Computed values

orthorhombic LaTe2S in Cmcm by DFT-HSE06 -> theoretical E_gap with SO coupling 0.00 eV
tetragonal BaMg2Tl2 in I4/mmm by DFT-r2SCAN -> electric field gradient Vzz at Ba 4.23 ×10²¹ V/m², EFG asymmetry parameter η at the Ba site 0.00, unsigned quadrupole coupling constant (QCC) of Ba 24.1 MHz, highest-frequency Ba NQR line 12.1 MHz, electric field gradient Vzz at Mg -0.17 ×10²¹ V/m², EFG asymmetry parameter η at the Mg site 0.00
tetragonal SrRhGe in P4/nmm by r²SCAN+rVV10 -> mean Bader charge on strontium atoms 1.23 e, mean Bader charge on rhodium atoms -0.63 e, mean Bader charge on germanium atoms -0.59 e
monoclinic FrPtTl in C2/m by DFT-r2SCAN -> density of states at the Fermi level 0.48 per eV per atom
triclinic Hg2RhF8 in P-1 by DFT-r2SCAN -> electric field gradient Vzz at Rh -21.0 ×10²¹ V/m², EFG asymmetry parameter η at the Rh site 0.30
KPt5 in P6/mmm by DFT-r2SCAN -> dNN(Pt–Pt) 2.67 Å, NN K–Pt separation 3.16 Å
orthorhombic Sc2FeRu2Rh3B2 in Pbam by DFT-r2SCAN -> electric field gradient Vzz at Sc -2.40 ×10²¹ V/m², EFG asymmetry parameter η at the Sc site 0.98, unsigned quadrupole coupling constant (QCC) of Sc 12.8 MHz, highest-frequency Sc NQR line 2.46 MHz, electric field gradient Vzz at Fe 1.59 ×10²¹ V/m², EFG asymmetry parameter η at the Fe site 0.33
cubic TaNi3S4 in P-43m by DFT-r2SCAN -> λ_dip (reflectance) 580 nm, reflectivity at the dip wavelength 12 %
RbAgHCl3 in C2/m by DFT-HSE06 -> theoretical smallest direct gap 4.54 eV, theoretical E_gap with SO coupling 4.29 eV
BaAgZnGe2 in I-4m2 by DFT-r2SCAN -> absorptive part of the interband relative permittivity at 3 eV 16, absorptive part of the interband relative permittivity at 5 eV 6.7
tetragonal SrAg2F8 in I-4 by DFT-r2SCAN -> r2SCAN gap without SOC 2.21 eV
orthorhombic ZnPt2RhO6 in Cmmm by DFT-r2SCAN -> atomic volume 11.1 Å^3/atom
orthorhombic SrSi6N8 in Imm2 by r²SCAN shifted to the HSE06 gap -> long-wavelength limit of the optical refractive index n∞ 2.02, high-frequency dielectric constant 4.10, n at 589 nm 2.06, Δn (long-wavelength limit) 0.034, birefringence at 589 nm 0.040, constringence 38
triclinic NiRe2O8·4H2O in P-1 by r²SCAN+U+rVV10 shifted to the HSE06 gap -> principal refractive index at 589 nm (31° from b) 1.82, RI at 589 nm (vibration direction 55° from a) 1.86, refractive index at 589 nm at 39° to the c axis 1.87
orthorhombic SrGa2Te2Se2 in Cccm by r²SCAN+rVV10 shifted to the HSE06 gap -> long-wavelength limit of the optical refractive index n∞ 2.63, high-frequency dielectric constant 6.91, n at 589 nm 2.90, Δn (long-wavelength limit) 0.374, birefringence at 589 nm 0.508, direct optical absorption onset E_onset at 1 μm⁻¹ 2.70 eV
orthorhombic Pd3Au2Sn in Cmmm by DFT-r2SCAN -> Fermi-level DOS including spin-orbit effects 0.33 per eV per atom
rhombohedral Ba2NiIrGa6 in R-3m by DFT-r2SCAN -> lightness (L*) 79, a* coordinate in CIELAB color space 1, color parameter b* 0.00, CIE 1976 a,b chroma 1
tetragonal Sr2NiRh4Sn3 in P-4m2 by DFT-r2SCAN -> resistivity–mean free path product along the worst axis 36.9 ×10⁻¹⁶ Ω m²
monoclinic Cs2Sr2IrO6 in C2/m by r²SCAN shifted to the HSE06 gap -> long-wavelength limit of the optical refractive index n∞ 2.03, high-frequency dielectric constant 4.14, n at 589 nm 2.23, Δn (long-wavelength limit) 0.071, birefringence at 589 nm 0.137, direct optical absorption onset E_onset at 1 μm⁻¹ 2.43 eV
orthorhombic ordered Ba0.5Ca0.5Au5 in Pmmm by DFT-r2SCAN -> reflectivity for light of wavelength 450 nm 45 %, reflectivity for light of wavelength 550 nm 56 %, reflectivity for light of wavelength 633 nm 63 %, reflectivity for light of wavelength 650 nm 62 %
tetragonal K4AcPu3O12 in I4/mmm by DFT-r2SCAN -> total spin magnetic moment with spin-orbit coupling 6.65 μB per formula unit
Ni12Al3As in P4/mmm by DFT-r2SCAN -> formation energy from the elements -0.36 eV per atom
rhombohedral Sr3Ni2Ir7 in R-3m by DFT-r2SCAN -> Sr 4d contribution to N(EF) in states per eV per Sr atom 0.13, Ni 3d contribution to N(EF) in states per eV per Ni atom 0.87, Ir 5d contribution to N(EF) in states per eV per Ir atom 1.00
Nb3Rh3Ir2 in Pmmm by DFT-r2SCAN -> avg. Im ε_inter for λ from 800 to 2500 nm 47
orthorhombic Sc3PdGa2AlGe2 in Amm2 by DFT-r2SCAN -> density of states at the Fermi level 0.37 per eV per atom
hexagonal ZrRu3B2 in P6/mmm by DFT-r2SCAN -> λ_dip (reflectance) 650 nm, reflectivity at the dip wavelength 44 %
orthorhombic CePtAl in Pnma by DFT-r2SCAN -> absorptive part of the interband relative permittivity at 3 eV 11, absorptive part of the interband relative permittivity at 5 eV 8.9
ScFeB4 in Pbam by DFT-r2SCAN -> incompressibility 241 GPa
orthorhombic LaZnZr2N4 in Cmcm by DFT-r2SCAN -> density of states at the Fermi level 0.17 per eV per atom
tetragonal La2Au4Ga3Al in P-4m2 by DFT-r2SCAN -> reflectivity for light of wavelength 450 nm 48 %, reflectivity for light of wavelength 550 nm 57 %, reflectivity for light of wavelength 633 nm 55 %, reflectivity for light of wavelength 650 nm 55 %
trigonal CuNbF6 in P-31c by DFT-r2SCAN -> NN Nb–F separation 1.92 Å, NN Cu–F separation 2.14 Å
C10H13ClN2O4 in P21 by r²SCAN+rVV10 -> electron density-of-states effective mass 8.0 m_0, effective conduction band density of states (300 K) 5.6e+20 cm^-3, energy offset of the second conduction band from the first 0.02 eV, effective mass (holes) 7.2 m_0, hole density-of-states effective mass 6.5 m_0, VB effective density of states at 300 K 4.2e+20 cm^-3